Relaxed structures from a DFT study of one O atom on free-standing monolayer h-BN with a divacancy

They can include metastable forms, forms that only their symmetry keeps from distorting, and reference structures, such as a clean host or a free molecule. Many lattices were held, and may come from another functional. Learned potentials proposed many of the starting structures, and made any amorphous part.

A sheet (35 B, 35 N and 1 O atoms), relaxed in r2SCAN+rVV10:
71
Lattice="14.9898 0 0 -7.4949 12.9816 0 0 0 14" pbc="T T F"
N -0.654 1.936 6.905
N 5.499 12.592 6.927
B 9.358 0.374 7.026
B 11.842 0.404 6.978
N 1.871 1.767 7.049
N 9.351 1.817 7.036
N 11.83 1.832 6.998
B 0.632 2.495 6.995
B 10.591 2.547 7.026
B 13.073 2.535 6.974
N -1.885 3.987 7.002
N 0.623 3.96 7.01
N 10.604 3.986 7.04
B -0.625 4.687 7.012
B 1.873 4.682 7.034
B 11.856 4.701 7.032
N -0.619 6.131 7.035
N 1.878 6.129 7.04
B 0.63 6.852 7.04
B 3.127 6.857 7.048
N 0.634 8.296 7.047
N 3.132 8.302 7.042
B 1.882 9.021 7.04
B 4.383 9.029 7.042
N 1.882 10.464 7.034
N 4.384 10.473 7.019
B 0.633 11.184 7.046
B 3.13 11.191 7.015
B 5.657 11.197 7.01
N 0.623 12.627 7.045
N 3.106 12.632 7.001
B 1.887 0.324 7.071
B 4.384 0.36 7.081
B 6.872 0.367 7.062
N 4.371 1.801 7.076
N 6.863 1.81 7.065
B 3.116 2.51 7.061
B 5.616 2.53 7.071
B 8.107 2.537 7.056
N 3.119 3.958 7.051
N 5.616 3.973 7.07
N 8.11 3.979 7.066
B 4.367 4.69 7.062
B 6.864 4.699 7.072
B 9.358 4.703 7.061
N -3.122 6.14 7.056
N 4.374 6.136 7.06
N 6.869 6.142 7.078
N 9.366 6.144 7.075
B -1.867 6.853 7.053
B 5.624 6.866 7.068
B 8.119 6.864 7.082
B 10.62 6.858 7.074
N -4.362 8.298 7.088
N -1.862 8.294 7.068
N 5.634 8.312 7.062
N 8.127 8.307 7.089
B -3.109 9.013 7.083
B -0.613 9.016 7.059
B 6.886 9.038 7.074
B 9.382 9.016 7.092
N -5.596 10.456 7.095
N -3.103 10.454 7.09
N -0.613 10.459 7.062
N 6.907 10.488 7.063
B -4.346 11.171 7.093
B -1.859 11.179 7.077
B 8.164 11.196 7.079
O -6.781 12.577 7.078
N -4.351 12.611 7.087
N -1.865 12.622 7.077

A sheet (35 B, 35 N and 1 O atoms), relaxed in r2SCAN+rVV10:
71
Lattice="14.9898 0 0 -7.4949 12.9816 0 0 0 14" pbc="T T F"
N -0.66 1.945 6.791
N 5.48 12.58 6.787
B 11.832 0.396 6.966
N 11.827 1.825 7.036
B 0.62 2.498 7.003
B 13.067 2.535 6.969
N -1.896 3.986 7.047
B 5.641 11.195 6.999
N 3.095 12.63 7.044
B 1.872 0.325 7.149
B 9.348 0.372 7.12
N 1.855 1.768 7.116
B 10.586 2.542 7.12
N 0.613 3.962 7.054
N 3.107 3.957 7.148
B -0.637 4.688 7.068
B 1.862 4.683 7.112
B 11.846 4.699 7.122
N -0.631 6.13 7.123
N 1.866 6.129 7.133
B 0.618 6.851 7.135
B 3.115 6.856 7.146
N 0.622 8.295 7.15
N 3.12 8.301 7.132
N 5.621 8.311 7.145
B 1.87 9.02 7.134
B 4.37 9.027 7.11
N 1.87 10.462 7.121
N 4.37 10.469 7.052
N 6.891 10.49 7.112
B 3.117 11.188 7.065
B 8.149 11.196 7.146
O -6.796 12.577 7.147
B 4.371 0.36 7.202
B 6.861 0.366 7.197
N 4.357 1.801 7.201
N 6.853 1.809 7.209
N 9.344 1.815 7.151
B 3.102 2.51 7.16
B 5.604 2.529 7.21
B 8.098 2.534 7.195
N 5.605 3.971 7.207
N 8.1 3.977 7.212
N 10.595 3.982 7.152
B 4.356 4.689 7.177
B 6.853 4.697 7.213
B 9.349 4.7 7.195
N -3.134 6.138 7.165
N 4.363 6.135 7.167
N 6.858 6.141 7.206
N 9.355 6.142 7.207
B -1.88 6.852 7.156
B 5.612 6.864 7.176
B 8.107 6.863 7.207
B 10.608 6.856 7.195
N -4.375 8.296 7.205
N -1.875 8.293 7.182
N 8.114 8.306 7.197
B -3.122 9.012 7.2
B -0.626 9.015 7.171
B 6.872 9.039 7.156
B 9.368 9.015 7.198
N -5.61 10.455 7.187
N -3.117 10.453 7.209
N -0.625 10.458 7.182
B -4.36 11.171 7.199
B -1.872 11.178 7.201
B 0.621 11.182 7.155
N -4.366 12.611 7.19
N -1.878 12.621 7.208
N 0.612 12.625 7.164
